Task: estimate the PBEsol on HSE06 geometries result for Fe on Hf's site in monoclinic HfO2 [P21/c] (charge +2, spin 3, about C1 symmetry, nucleus: O with 1 Fe at 1.85 Å and 2 Hf at 2.10 Å, 1.85 Å from the atom with the most spin) (remark: a lower, rearranged state exists; not a gapped ground state in this method).
Answer: ¹⁷O isotropic hyperfine coupling constant -1.90 MHz, axial component of the ¹⁷O hyperfine tensor, (A∥ − A_iso)/2 2.12 MHz, quadrupolar coupling constant χ of oxygen-17 -3.70 MHz and local spin population from Voronoi analysis 0.105 electrons

Q: What does hybrid DFT (HSE06) give for iron on the zirconium site in monoclinic ZrO2 (charge +1, spin 5/2, about C1 symmetry, nucleus: O with 1 Fe at 1.80 Å and 2 Zr at 2.17 to 2.21 Å, 1.8 Å from the atom with the most spin)?
A: The ¹⁷O isotropic hyperfine coupling constant is -6.09 MHz, the axial component of the ¹⁷O hyperfine tensor, (A∥ − A_iso)/2 is -4.05 MHz, the quadrupolar coupling constant χ of oxygen-17 is -5.08 MHz, the electric field gradient asymmetry parameter is 0.24, the local spin population from Voronoi analysis is 0.124 electrons and the local s-channel spin population (PAW-sphere projection) is 0.004 electrons.

Task: estimate the PBEsol on HSE06 geometries result for the complex formed by a gallium vacancy defect and germanium on the gallium site in monoclinic Ga2O3 (charge 0, spin 1, on the Ga site with 4 O at a mean 1.84 Å and the Ga site with 4 O at a mean 1.84 Å, about C2h symmetry, nucleus: O with 2 Ga at 1.98 Å, with the most spin, mean of 2 alike).
Answer: ¹⁷O isotropic hyperfine coupling constant -13.4 MHz, axial component of the ¹⁷O hyperfine tensor, (A∥ − A_iso)/2 -57.0 MHz, quadrupolar coupling constant χ of oxygen-17 -11.5 MHz and local spin population from Voronoi analysis 0.790 electrons

Task: estimate the r2SCAN on HSE06 geometries result for the complex formed by an oxygen vacancy defect and aluminum on the silicon site in sinoite (Si2N2O) (charge 0, spin 1/2, about C1 symmetry, nucleus: O with 2 Si at 1.62 to 1.63 Å, 3.72 Å from the atom with the most spin, mean of 2 alike) (remark: this charge is never the stable one; in a test radical the isotropic part was over 25% off the all-electron value).
Answer: ¹⁷O isotropic hyperfine coupling constant -4.66 MHz and axial component of the ¹⁷O hyperfine tensor, (A∥ − A_iso)/2 -0.53 MHz

Task: estimate the PBEsol on HSE06 geometries result for an indium vacancy defect in indium gallium zinc oxide InGaZnO4 [P2/m, no. 10] (Ga and Zn ordered in rows, charge 0, spin 1/2, on the In site with 6 O at a mean 2.19 Å, about C1 symmetry, nucleus: O with 1 O at 1.31 Å and 1 In at 2.41 Å, part of the defect and with the most spin) (remark: the state is in doubt).
Answer: ¹⁷O isotropic hyperfine coupling constant -23.2 MHz, axial component of the ¹⁷O hyperfine tensor, (A∥ − A_iso)/2 -78.0 MHz and local spin population from Voronoi analysis 0.461 electrons

Q: What does r2SCAN on HSE06 geometries give for the complex formed by an oxygen vacancy defect and arsenic on the silicon site in alpha-quartz SiO2 (charge 0, spin 1/2, about C1 symmetry, nucleus: O with 1 Si at 1.62 Å and 1 As at 1.78 Å, 3.91 Å from the atom with the most spin) (remark: in a test radical the isotropic part was over 25% off the all-electron value)?
A: The ¹⁷O isotropic hyperfine coupling constant is -15.9 MHz and the axial component of the ¹⁷O hyperfine tensor, (A∥ − A_iso)/2 is -3.29 MHz.

Task: estimate the r2SCAN on HSE06 geometries result for a vacancy of O in wurtzite ZnO [P63mc] (charge +1, spin 1/2, about C3v symmetry, nucleus: O with 4 Zn at 1.92 to 2.01 Å, 3.25 Å from the atom with the most spin, mean of 9 alike) (remark: this charge is never the stable one; in a test radical the isotropic part was over 25% off the all-electron value).
Answer: ¹⁷O isotropic hyperfine coupling constant -13.5 MHz and axial component of the ¹⁷O hyperfine tensor, (A∥ − A_iso)/2 -3.94 MHz

Task: estimate the PBEsol on HSE06 geometries result for the complex formed by hydrogen at an interstitial site and a magnesium vacancy defect in rock-salt MgO (charge 0, spin 1/2, about C4v symmetry, nucleus: O with 6 Mg at 2.08 to 2.15 Å, 2.94 Å from the atom with the most spin, mean of 4 alike) (remark: HSE06, which gave the structure, may spread the hole too far).
Answer: ¹⁷O isotropic hyperfine coupling constant -1.21 MHz, axial component of the ¹⁷O hyperfine tensor, (A∥ − A_iso)/2 -6.00 MHz, quadrupolar coupling constant χ of oxygen-17 -0.72 MHz and local spin population from Voronoi analysis 0.037 electrons